DFT results

Formula & Case & Method & Remark & Quadrupole coupling C_Q of ⁶⁷Zn [MHz] \\
\hline
a-InGaZnO$_4$ at a low density of 4.75 g/cm³ & Zn atom (bonded to 4 O; 2.63 Å from the defect) at interstitial H (charge -1; as a hydroxyl; nearest metals Ga at 2.4 Å, Zn at 2.6 Å, In at 2.6 Å, Ga at 3.0 Å and Ga at 3.1 Å) & HSE06 on r²SCAN geometries & such values missed their lab check; a learned potential made the glass; metals trap two of the electrons, and in HSE06 such forms are almost never as stable as charge +1; includes a lasting rearrangement of the glass & 52.0 \\